Calculated properties

rhombohedral Ni$_{3}$Mg$_{2}$As (space group R$\bar{3}$m, rhombohedral) | r²SCAN+rVV10 | near-Fermi-level density of states (DOS, window half-width ≈ 0.2 eV) 0.506 states/eV per atom
tetragonal Ni$_{5}$Pt$_{4}$ (space group I4/mmm, tetragonal) | BEEF-vdW | near-Fermi-level density of states (DOS, window half-width ≈ 0.2 eV) 1.547 states/eV per atom | spin polarization near the Fermi level -56.86 % | largest atomic spin magnetic moment 0.752 Bohr magnetons
tetragonal Ga$_{2}$TiZn (space group P4/mmm, tetragonal) | DFT-PBEsol | near-Fermi-level density of states (DOS, window half-width ≈ 0.2 eV) 0.274 states/eV per atom | average band velocity magnitude at E$_{F}$ 7.024 10⁵ m/s | G$_{H}$ 75.13 GPa | polycrystalline Young's modulus (Hill) 185.8 GPa | elastic stiffness c11 214.3 GPa | elastic stiffness c12 67.53 GPa
tetragonal Ga$_{5}$IrHf (space group P4/mmm, tetragonal) | WC | near-Fermi-level density of states (DOS, window half-width ≈ 0.2 eV) 0.380 states/eV per atom
rhombohedral In$_{4}$Ag (space group R$\bar{3}$m, rhombohedral) | rev-vdW-DF2 | near-Fermi-level density of states (DOS, window half-width ≈ 0.2 eV) 0.457 states/eV per atom
Ta6C (space group P-31m) | MS-PBEl | near-Fermi-level density of states (DOS, window half-width ≈ 0.2 eV) 0.817 states/eV per atom
hexagonal AuAlB$_{4}$ (space group P6/mmm, hexagonal), at p = 9 GPa | MN12-L | near-Fermi-level density of states (DOS, window half-width ≈ 0.2 eV) 0.121 states/eV per atom
orthorhombic PbTa$_{3}$C (space group Cmcm, orthorhombic) | SOGGA11 | near-Fermi-level density of states (DOS, window half-width ≈ 0.2 eV) 0.569 states/eV per atom